Relaxed structures from a DFT study of Ti on In's site near the interface of amorphous HfO2 on amorphous In3GaZn2O8

They can include metastable forms and reference structures, such as a clean host or a free molecule. Learned potentials proposed many of the starting structures, and made any amorphous part.

A periodic cell (Ga10Hf40In29O160TiZn20, charge +1), relaxed in r2SCAN:
260
Lattice="11 0 0 0 11 0 0 0 26.6804" pbc="T T T"
O 8.168 1.439 0.06
O 4.342 5.696 0.316
In 1.742 9.186 0.29
O 4.385 0.119 0.597
O 3.508 8.244 0.703
Ti 9.744 1.716 0.833
Ga 0.803 4.054 0.772
O 10.513 5.411 0.929
Zn 4.883 1.907 1.125
O 0.36 7.822 1.181
O 7.425 9.881 1.317
O 6.999 5.286 1.401
Zn 6.864 7.339 1.436
O 8.8 7.387 1.612
In 9.636 9.401 1.759
O 0.487 2.577 1.895
O 0.802 10.237 1.899
O 1.92 5.028 1.989
In 4.803 9.565 1.969
In 3.667 6.501 2.079
Zn 7.275 0.543 2.245
O 9.376 0.502 2.337
In 8.859 5.278 2.338
In 1.774 1.007 2.44
Zn 5.895 4.119 2.418
Ga 0.722 6.439 2.404
O 3.49 2.203 2.544
O 6.331 2.265 2.527
O 5.371 7.65 2.739
O 9.127 3.227 2.771
O 3.13 10.411 3.132
O 2.124 7.307 3.272
Zn 3.01 3.876 3.375
O 4.606 5.051 3.454
O 5.82 10.729 3.482
O 10.495 5.926 3.674
In 1.538 9.185 3.747
Zn 4.327 0.9 3.888
O 10.243 9.132 3.856
Zn 7.729 2.52 3.953
In 10.923 3.503 4.007
O 7.871 5.646 4.241
O 0.662 1.343 4.295
In 9.933 0.152 4.511
In 5.746 6.606 4.665
In 9.207 7.402 4.657
O 1.798 3.986 4.831
O 7.256 8.127 4.836
O 8 0.725 4.858
In 6.62 9.971 5.302
O 3.483 1.388 5.503
O 7.014 3.12 5.668
O 9.742 3.677 5.674
O 3.82 6.934 5.672
O 1.814 9.256 5.79
Ga 8.046 4.685 5.876
In 1.532 1.21 6.273
In 2.585 5.304 6.261
O 4.729 9.739 6.311
O 6.288 5.536 6.367
O 10.658 0.072 6.503
O 9.863 7.965 6.536
Ga 3.352 8.484 6.548
Ga 4.243 0.434 6.915
In 7.62 1.462 6.929
Zn 5.468 3.604 6.886
Zn 0.288 9.185 6.995
O 7.468 10.39 7.167
O 5.561 1.588 7.41
O 3.798 4.252 7.518
O 8.785 5.343 7.466
O 0.976 5.571 7.485
In 10.549 4.009 7.688
O 2.71 0.312 7.895
O 0.832 2.291 7.944
Ga 9.121 7.085 7.938
O 9.058 2.337 8.081
Zn 6.348 6.079 8.184
O 2.854 8.102 8.283
In 10.289 0.592 8.567
O 7.51 7.594 8.734
O 6.319 4.088 8.797
O 0.482 9.78 8.858
Zn 1.454 6.747 8.993
In 7.014 9.713 9.077
O 10.389 7.044 9.282
Zn 5.408 1.33 9.428
Zn 2.106 1.966 9.382
In 2.625 9.81 9.525
In 4.303 4.472 9.577
O 4.96 10.395 9.574
O 7.275 1.195 9.701
O 9.042 10.041 9.719
In 7.998 3.365 9.758
O 10.029 4.251 9.803
O 5.267 6.436 9.832
O 3.973 2.452 9.888
O 2.637 5.662 10.238
Ga 10.496 8.811 10.259
O 10.421 1.212 10.521
O 2.304 0.467 10.741
O 1.323 8.035 10.703
Ga 9.787 5.919 10.78
In 7.003 7.087 11
In 3.755 7.207 11.111
O 1.642 2.971 11.198
O 7.99 5.272 11.162
O 6.642 9.117 11.157
In 8.518 0.568 11.254
O 9.154 7.673 11.338
In 10.593 3.041 11.599
O 3.539 9.17 11.592
Ga 5.144 10.141 11.557
Zn 0.756 0.391 11.847
O 8.481 2.698 11.767
In 3.56 1.928 11.938
O 4.056 4.088 12.082
In 2.025 4.802 12.11
O 10.797 9.701 12.079
O 5.432 0.897 12.228
O 10.861 5.251 12.177
O 5.396 6.777 12.543
In 1.343 8.358 12.788
Zn 8.043 4.226 12.897
O 8.07 10.705 13.049
In 9.131 8.802 13.114
O 10.813 1.51 13.155
O 2.592 6.605 13.183
Ga 4.985 5.113 13.259
O 2.607 0.997 13.572
O 5.206 9.859 13.677
O 6.393 4.096 13.796
O 10.714 7.514 13.88
O 1.225 3.935 13.959
Zn 5.871 8.054 13.991
O 7.724 7.708 14.084
Hf 6.366 0.417 14.22
Zn 3.38 10.371 14.337
O 9.195 4.601 14.407
Hf 10.973 5.598 14.375
Zn 9.78 0.713 14.675
Hf 1.182 2.038 14.686
O 2.241 8.773 14.683
O 4.316 5.297 14.999
O 5.2 1.923 15.094
Hf 3.149 6.995 15.347
O 8.088 0.42 15.409
O 0.484 10.943 15.389
Zn 8.287 6.711 15.574
O 10.428 2.423 15.659
O 4.907 7.979 15.684
Hf 5.814 3.892 15.766
O 1.494 5.922 15.824
O 2.463 2.365 16.228
O 5.865 10.755 16.184
O 10.006 5.953 16.258
O 3.121 10.708 16.3
O 7.482 2.798 16.377
Hf 9.252 3.859 16.415
O 6.947 5.446 16.386
Hf 1.365 9.737 16.669
Hf 4.346 1.192 16.845
O 7.66 7.941 17.063
Hf 5.834 8.934 17.209
Hf 7.803 0.91 17.324
O 2.522 7.821 17.3
O 4.654 3.403 17.351
O 10.815 8.283 17.39
O 0.154 4.105 17.582
Hf 0.658 6.411 17.642
O 9.499 10.667 17.682
Hf 2.034 3.304 17.911
O 9.258 2.069 18.238
O 8.636 4.641 18.209
O 5.949 1.265 18.309
Hf 7.076 6.005 18.354
O 5.32 7.374 18.426
Hf 9.058 8.791 18.356
O 4.52 9.897 18.54
O 7.249 10.027 18.545
O 1.3 10.661 18.49
O 3.367 1.865 18.683
O 2.201 5.173 18.713
O 0.899 2.135 19.14
Hf 10.498 0.552 19.235
Hf 3.615 8.143 19.343
Hf 5.242 2.975 19.424
Hf 10.064 3.668 19.409
O 5.997 4.79 19.372
O 10.699 5.871 19.495
O 8.35 7.164 19.494
O 1.508 7.716 19.755
O 10.018 9.448 20.049
Hf 2.509 0.661 20.104
Hf 5.945 10.712 20.058
O 6.827 2.358 20.493
Hf 1.556 5.767 20.625
O 3.651 6.57 20.635
O 4.518 1.018 20.737
O 9.805 1.935 20.695
O 8.719 4.478 20.716
O 2.748 9.697 20.75
O 5.142 9.044 20.917
O 0.639 0.171 21.02
O 0.475 4 21.042
O 4.281 3.642 21.123
Hf 9.34 6.32 21.113
Hf 0.749 9.055 21.203
O 7.381 10.648 21.431
O 2.292 1.89 21.76
O 0.141 6.968 21.894
Hf 7.539 3.396 21.955
Hf 0.28 2.145 22.075
O 8.104 7.606 22.085
Hf 4.435 5.455 22.166
O 6.455 5.11 22.372
O 2.306 5.591 22.514
Hf 4.153 2.131 22.64
Hf 3.978 9.09 22.587
Hf 8.288 9.509 22.67
O 2.021 8.534 22.846
O 10.303 9.388 22.887
O 8.926 5.357 23.046
O 4.259 0.025 23.135
O 6.227 2.25 23.245
O 8.966 2.54 23.247
O 4.866 7.281 23.21
O 4.097 4.024 23.616
O 0.399 0.765 23.713
Hf 7.285 6.521 23.742
O 0.474 3.276 23.823
Hf 1.375 6.814 23.801
O 7.232 8.607 24.191
O 8.635 10.853 24.378
Hf 9.741 4.207 24.504
O 3.193 1.867 24.603
Hf 7.554 1.711 24.672
Hf 10.667 10.189 24.734
O 3.953 9.12 24.78
O 10.989 5.83 24.927
O 5.808 5.776 24.998
O 2.845 6.253 25.027
Hf 4.029 0.072 25.227
Hf 1.137 1.902 25.242
O 0.589 8.352 25.243
O 6.167 0.234 25.279
O 7.938 3.622 25.252
O 8.454 6.34 25.436
Hf 3.816 4.267 25.576
Hf 4.54 7.314 25.555
O 1.963 10.859 25.705
Hf 7.35 9.723 25.946
O 10.504 3.113 26.237
O 9.385 9.138 26.221
O 2.12 3.473 26.301
Zn 6.714 4.623 26.31
Hf 10.08 7.073 26.325
O 10.711 0.642 26.355
O 5.253 3.151 26.407
O 6.086 8.245 26.56

A periodic cell (Ga10Hf40In29O160TiZn20, net moment 1 μB), relaxed in r2SCAN:
260
Lattice="11 0 0 0 11 0 0 0 26.6804" pbc="T T T"
O 8.164 1.418 0.047
O 4.332 5.671 0.309
In 1.754 9.17 0.298
O 4.347 0.101 0.591
O 3.522 8.222 0.698
Ti 9.74 1.697 0.833
Ga 0.799 4.037 0.775
O 10.511 5.392 0.917
Zn 4.878 1.893 1.109
O 0.379 7.788 1.168
O 7.429 9.852 1.312
O 6.983 5.272 1.408
Zn 6.871 7.342 1.439
O 8.811 7.37 1.582
In 9.665 9.383 1.765
O 0.478 2.542 1.861
O 0.821 10.207 1.901
O 1.913 4.995 2.015
In 4.788 9.555 1.986
In 3.678 6.472 2.082
Zn 7.289 0.502 2.268
O 9.383 0.483 2.324
In 8.858 5.27 2.325
In 1.772 0.985 2.448
Ga 0.734 6.43 2.413
O 3.483 2.199 2.525
O 6.313 2.23 2.527
Zn 5.906 4.097 2.457
O 5.377 7.634 2.74
O 9.123 3.215 2.75
O 3.141 10.402 3.17
O 2.145 7.29 3.277
Zn 3.003 3.849 3.41
O 4.597 5.032 3.473
O 5.836 10.7 3.491
O 10.506 5.894 3.673
In 1.577 9.162 3.824
Zn 4.373 0.927 3.854
Zn 7.743 2.486 3.935
O 10.275 9.106 3.864
In 10.91 3.51 3.999
O 7.874 5.638 4.224
O 0.659 1.37 4.286
In 9.969 0.126 4.537
In 5.75 6.592 4.67
In 9.223 7.39 4.674
O 8.027 0.704 4.854
O 1.8 3.902 4.899
O 7.26 8.098 4.879
In 6.64 9.954 5.324
O 3.529 1.427 5.469
O 7.022 3.097 5.642
O 9.744 3.694 5.686
O 3.861 6.902 5.756
Ga 8.045 4.673 5.855
O 1.86 9.11 5.881
In 1.562 1.405 6.248
In 2.595 5.279 6.281
O 6.285 5.482 6.354
O 4.747 9.733 6.36
O 10.738 0.117 6.525
O 9.866 8.019 6.544
Ga 3.418 8.441 6.654
Ga 4.251 0.452 6.874
In 7.641 1.464 6.915
Zn 5.466 3.582 6.864
Zn 0.305 9.225 7.01
O 7.502 10.395 7.184
O 5.58 1.578 7.417
O 8.764 5.393 7.446
O 3.788 4.19 7.531
O 0.971 5.608 7.477
In 10.521 4.053 7.7
O 2.709 0.396 7.846
Ga 9.107 7.141 7.931
O 0.838 2.372 7.966
O 9.058 2.344 8.097
Zn 6.451 6.042 8.158
O 2.999 8.109 8.466
In 10.323 0.614 8.575
O 7.507 7.628 8.739
O 6.349 4.052 8.788
O 0.532 9.78 8.895
Zn 1.379 6.72 9.018
In 7.035 9.752 9.098
O 10.359 7.06 9.283
Zn 5.416 1.34 9.424
Zn 2.09 2.088 9.418
In 2.647 9.98 9.468
In 4.35 4.455 9.574
O 4.92 10.416 9.593
O 7.278 1.155 9.733
O 9.081 10.052 9.734
In 8.01 3.347 9.78
O 10.017 4.276 9.815
O 5.333 6.397 9.762
O 3.988 2.456 9.915
O 2.673 5.657 10.192
Ga 10.514 8.811 10.285
O 10.44 1.252 10.527
In 3.745 7.388 10.645
O 1.276 7.912 10.749
O 2.292 0.547 10.754
Ga 9.77 5.942 10.796
In 6.981 7.1 11.034
O 6.592 9.123 11.139
O 1.643 3.035 11.202
O 7.975 5.289 11.175
In 8.559 0.577 11.275
O 9.138 7.692 11.349
In 10.604 3.078 11.641
O 3.477 9.18 11.582
Ga 5.104 10.153 11.578
O 8.489 2.71 11.79
Zn 0.755 0.4 11.863
In 3.561 1.965 11.967
O 4.046 4.103 12.093
In 2.043 4.875 12.083
O 10.822 9.701 12.08
O 5.42 0.909 12.244
O 10.861 5.279 12.178
O 5.252 6.836 12.464
In 1.37 8.352 12.799
Zn 8.08 4.265 12.914
O 8.057 10.687 13.043
In 9.129 8.802 13.132
O 10.796 1.507 13.166
Ga 4.984 5.172 13.219
O 2.271 6.5 13.438
O 2.597 1 13.578
O 5.18 9.863 13.662
O 6.402 4.166 13.764
O 1.211 3.911 13.939
O 10.687 7.576 13.936
O 7.672 7.674 14.027
Zn 5.812 8.038 13.951
Hf 6.36 0.413 14.209
O 9.258 4.643 14.397
Hf 0.071 5.656 14.383
Zn 3.371 10.38 14.358
Zn 9.78 0.712 14.7
Hf 1.175 2.051 14.687
O 2.251 8.782 14.714
O 4.332 5.321 14.979
O 5.214 1.943 15.067
O 8.08 0.409 15.405
Hf 3.122 6.969 15.382
O 0.476 10.939 15.392
Zn 8.306 6.723 15.531
O 10.422 2.416 15.679
Hf 5.831 3.911 15.729
O 4.89 7.983 15.672
O 1.527 5.841 15.939
O 2.467 2.396 16.221
O 5.841 10.762 16.165
O 7.504 2.811 16.343
O 10.032 5.985 16.259
O 3.109 10.743 16.314
Hf 9.269 3.894 16.389
O 6.971 5.454 16.362
Hf 1.364 9.742 16.665
Hf 4.348 1.229 16.826
O 7.659 7.951 17.036
Hf 5.823 8.936 17.188
Hf 7.801 0.926 17.316
O 4.689 3.412 17.326
O 2.515 7.831 17.324
O 10.812 8.301 17.398
O 0.126 4.098 17.599
Hf 0.641 6.43 17.683
O 9.494 10.673 17.674
Hf 2.004 3.314 17.908
O 8.629 4.64 18.194
O 5.946 1.273 18.293
O 9.235 2.058 18.264
Hf 7.078 6.009 18.333
Hf 9.044 8.8 18.345
O 5.316 7.373 18.409
O 4.518 9.889 18.537
O 7.241 10.033 18.53
O 1.295 10.663 18.491
O 3.363 1.891 18.674
O 2.194 5.158 18.742
O 0.887 2.129 19.139
Hf 10.486 0.546 19.24
Hf 3.608 8.139 19.333
Hf 5.243 2.986 19.411
Hf 10.04 3.66 19.411
O 5.993 4.802 19.359
O 10.683 5.863 19.504
O 8.346 7.166 19.479
O 1.489 7.702 19.75
O 10.008 9.452 20.044
Hf 5.941 10.706 20.05
Hf 2.505 0.66 20.085
O 6.82 2.361 20.486
Hf 1.543 5.757 20.638
O 3.644 6.576 20.64
O 4.512 1.01 20.723
O 9.796 1.925 20.705
O 8.695 4.477 20.706
O 2.743 9.689 20.735
O 5.143 9.04 20.912
O 0.64 0.165 21.017
O 0.458 3.995 21.043
O 4.283 3.638 21.114
Hf 9.327 6.316 21.113
Hf 0.744 9.052 21.2
O 7.378 10.639 21.424
O 2.289 1.889 21.745
O 0.131 6.96 21.896
Hf 7.531 3.389 21.959
Hf 0.278 2.139 22.073
O 8.1 7.606 22.079
Hf 4.431 5.448 22.162
O 6.449 5.102 22.37
O 2.303 5.579 22.514
Hf 4.149 2.12 22.632
Hf 3.979 9.075 22.579
Hf 8.295 9.51 22.67
O 2.021 8.522 22.833
O 10.31 9.384 22.884
O 8.915 5.347 23.034
O 4.25 0.013 23.125
O 6.218 2.236 23.236
O 8.954 2.537 23.25
O 4.878 7.271 23.201
O 4.091 4.011 23.604
O 0.385 0.766 23.704
Hf 7.279 6.517 23.742
O 0.467 3.274 23.815
Hf 1.371 6.806 23.805
O 7.245 8.601 24.185
O 8.635 10.849 24.374
Hf 9.726 4.202 24.507
O 3.181 1.853 24.596
Hf 7.544 1.699 24.676
Hf 10.69 10.177 24.741
O 3.957 9.102 24.77
O 10.987 5.816 24.917
O 5.805 5.761 24.994
O 2.849 6.243 25.015
Hf 4.014 0.055 25.22
Hf 1.119 1.902 25.235
O 7.922 3.614 25.249
O 0.595 8.33 25.237
O 6.154 0.217 25.277
O 8.459 6.317 25.422
Hf 3.813 4.25 25.566
Hf 4.542 7.301 25.56
O 1.934 10.815 25.653
Hf 7.359 9.717 25.946
O 10.493 3.101 26.218
O 9.397 9.128 26.209
O 10.712 0.632 26.348
O 2.11 3.474 26.287
Zn 6.699 4.607 26.32
Hf 10.082 7.061 26.321
O 5.251 3.121 26.375
O 6.106 8.219 26.536

A periodic cell (Ga10Hf40In29O160TiZn20, charge +1), relaxed in r2SCAN:
260
Lattice="11 0 0 0 11 0 0 0 26.6804" pbc="T T T"
O 4.338 5.729 0.324
In 1.744 9.218 0.279
O 4.933 0.045 0.577
O 3.486 8.236 0.732
Ti 9.709 1.649 0.799
Ga 0.777 4.049 0.783
O 10.482 5.378 0.896
Zn 5.026 1.897 1.134
O 0.395 7.762 1.135
O 6.994 5.255 1.418
Zn 6.872 7.297 1.417
O 7.498 9.819 1.416
O 8.813 7.347 1.568
O 0.517 2.513 1.83
In 9.633 9.373 1.774
O 0.729 10.16 1.918
O 1.895 4.999 2.021
In 4.857 9.497 1.969
In 1.857 0.929 2.077
In 3.653 6.476 2.109
O 9.383 0.517 2.313
In 8.875 5.251 2.337
Zn 7.268 0.465 2.38
Ga 0.728 6.441 2.421
O 3.538 2.154 2.462
O 6.415 2.262 2.541
Zn 5.929 4.107 2.505
O 9.181 3.201 2.734
O 5.39 7.591 2.749
O 3.133 10.387 2.973
O 2.122 7.31 3.294
Zn 3.017 3.785 3.352
O 4.583 5.012 3.477
O 5.794 10.68 3.539
O 10.481 5.942 3.666
In 1.546 9.213 3.727
Zn 4.261 0.839 3.85
O 10.222 9.111 3.865
Zn 7.809 2.514 3.957
In 10.975 3.383 3.971
O 0.727 1.276 4.222
O 7.86 5.608 4.224
In 9.981 0.143 4.489
In 5.751 6.575 4.677
In 9.217 7.381 4.675
O 8.03 0.688 4.825
O 1.823 3.919 4.827
O 7.263 8.085 4.872
In 6.634 9.934 5.329
O 3.511 1.358 5.49
O 9.767 3.638 5.63
O 7.04 3.095 5.657
O 3.829 6.912 5.678
O 1.841 9.27 5.768
Ga 8.067 4.66 5.859
In 1.551 1.214 6.23
In 2.597 5.268 6.238
O 4.742 9.715 6.337
O 6.304 5.502 6.372
O 10.678 0.077 6.493
O 9.886 7.967 6.543
Ga 3.357 8.467 6.543
Ga 4.258 0.42 6.915
In 7.643 1.443 6.907
Zn 5.488 3.585 6.888
Zn 0.311 9.194 6.98
O 7.497 10.378 7.173
O 5.583 1.572 7.406
O 8.824 5.34 7.425
O 3.811 4.232 7.511
O 0.993 5.555 7.467
In 10.564 3.994 7.664
O 2.72 0.316 7.889
O 0.85 2.284 7.921
Ga 9.139 7.079 7.935
O 9.068 2.331 8.069
Zn 6.358 6.072 8.181
O 2.847 8.099 8.277
In 10.312 0.593 8.556
O 7.525 7.582 8.73
O 6.331 4.085 8.799
O 0.493 9.777 8.851
Zn 1.46 6.737 8.976
In 7.031 9.71 9.083
O 10.405 7.036 9.28
Zn 5.423 1.33 9.424
Zn 2.125 1.959 9.36
In 2.633 9.813 9.517
In 4.308 4.471 9.57
O 4.975 10.393 9.573
O 7.288 1.19 9.707
O 9.056 10.039 9.72
In 8.009 3.352 9.753
O 10.032 4.25 9.789
O 5.271 6.437 9.824
O 3.986 2.45 9.885
O 2.641 5.662 10.233
Ga 10.508 8.809 10.254
O 10.431 1.214 10.513
O 2.31 0.469 10.735
O 1.333 8.037 10.704
Ga 9.791 5.915 10.775
In 7.005 7.082 10.999
In 3.754 7.213 11.098
O 1.651 2.975 11.19
O 7.995 5.27 11.162
O 6.653 9.115 11.164
In 8.536 0.565 11.258
O 9.16 7.67 11.331
In 10.602 3.044 11.588
O 3.549 9.174 11.588
Ga 5.153 10.143 11.556
Zn 0.763 0.395 11.845
O 8.491 2.699 11.768
In 3.559 1.93 11.933
O 4.058 4.091 12.083
In 2.028 4.805 12.109
O 10.798 9.705 12.075
O 5.433 0.901 12.231
O 10.863 5.249 12.174
O 5.39 6.783 12.539
In 1.342 8.363 12.788
Zn 8.045 4.225 12.897
In 9.127 8.802 13.104
O 8.076 10.712 13.057
O 10.814 1.515 13.153
O 2.582 6.609 13.191
Ga 4.985 5.12 13.257
O 2.606 1.004 13.573
O 5.206 9.867 13.685
O 6.396 4.111 13.802
O 10.71 7.517 13.875
O 1.225 3.941 13.96
Zn 5.865 8.059 13.991
O 7.718 7.713 14.079
Hf 6.359 0.432 14.221
Zn 3.377 10.379 14.341
O 9.193 4.61 14.41
Hf 10.971 5.603 14.375
Zn 9.771 0.724 14.675
Hf 1.176 2.044 14.686
O 2.235 8.784 14.685
O 4.311 5.31 14.996
O 5.195 1.942 15.098
Hf 3.138 7.004 15.347
O 8.075 0.454 15.411
O 0.475 10.954 15.394
Zn 8.282 6.724 15.573
O 10.424 2.437 15.664
O 4.896 7.989 15.686
Hf 5.807 3.912 15.769
O 1.488 5.927 15.835
O 2.455 2.38 16.231
O 5.855 10.778 16.194
O 9.999 5.969 16.258
O 3.114 10.726 16.305
O 7.473 2.823 16.39
Hf 9.248 3.875 16.421
O 6.934 5.469 16.389
Hf 1.36 9.754 16.677
Hf 4.334 1.218 16.848
O 7.643 7.96 17.061
Hf 5.815 8.951 17.211
Hf 7.782 0.934 17.328
O 2.505 7.837 17.305
O 4.641 3.426 17.353
O 10.801 8.303 17.39
O 0.139 4.124 17.591
Hf 0.644 6.431 17.648
O 9.479 10.698 17.678
Hf 2.02 3.326 17.91
O 8.629 4.667 18.213
O 5.929 1.29 18.323
O 9.241 2.094 18.253
Hf 9.041 8.822 18.345
Hf 7.072 6.03 18.355
O 5.306 7.401 18.441
O 4.497 9.914 18.548
O 7.226 10.046 18.547
O 1.283 10.682 18.498
O 3.352 1.892 18.688
O 2.184 5.19 18.728
O 0.888 2.156 19.142
Hf 10.477 0.579 19.242
Hf 5.222 3.013 19.436
Hf 10.051 3.691 19.422
O 5.98 4.824 19.367
Hf 3.6 8.162 19.36
O 10.688 5.885 19.511
O 8.343 7.2 19.5
O 1.49 7.737 19.761
O 10.006 9.488 20.025
Hf 5.903 10.731 20.05
Hf 2.485 0.694 20.106
O 6.816 2.425 20.495
Hf 1.534 5.787 20.637
O 4.498 1.05 20.75
O 9.806 1.963 20.71
O 8.707 4.519 20.717
O 3.626 6.588 20.652
O 2.719 9.729 20.754
O 5.096 9.071 20.945
O 0.617 0.201 21.038
O 4.266 3.694 21.141
O 0.468 4.005 21.068
Hf 9.31 6.357 21.127
Hf 0.713 9.083 21.191
O 7.332 10.682 21.424
O 2.276 1.927 21.759
O 0.111 6.999 21.896
Hf 7.507 3.469 21.96
Hf 0.28 2.17 22.1
O 8.039 7.613 22.106
Hf 4.403 5.502 22.201
O 6.42 5.184 22.391
O 2.27 5.634 22.538
Hf 3.914 9.164 22.605
Hf 4.129 2.164 22.656
Hf 8.187 9.519 22.676
O 1.963 8.59 22.847
O 10.207 9.399 22.839
O 8.891 5.362 23.062
O 4.232 0.063 23.17
O 6.199 2.333 23.228
O 8.94 2.577 23.24
O 4.763 7.371 23.274
O 4.056 4.064 23.632
O 0.56 0.674 23.807
Hf 7.276 6.55 23.794
Hf 1.36 6.869 23.811
O 0.43 3.248 23.858
O 7.216 8.63 24.267
O 8.595 10.885 24.32
Hf 9.72 4.229 24.536
Hf 7.54 1.741 24.622
O 3.177 1.874 24.593
Hf 10.513 10.2 24.685
O 10.954 5.897 24.907
O 3.782 9.224 24.888
O 5.769 5.824 25.01
O 6.168 0.257 25.082
O 2.808 6.313 25.06
Hf 4.109 0.155 25.304
Hf 1.157 1.899 25.319
O 7.938 3.602 25.315
O 0.598 8.492 25.254
O 8.431 6.279 25.468
Hf 3.805 4.313 25.593
Hf 4.49 7.38 25.581
Hf 7.291 9.824 26.04
O 10.47 3.059 26.242
O 9.303 9.126 26.199
O 10.746 0.561 26.335
O 2.085 3.554 26.269
Zn 6.683 4.639 26.314
Hf 10.045 7.091 26.35
O 5.229 3.145 26.378
O 2.294 0.287 26.454
O 6.05 8.305 26.61
O 8.161 1.243 26.659
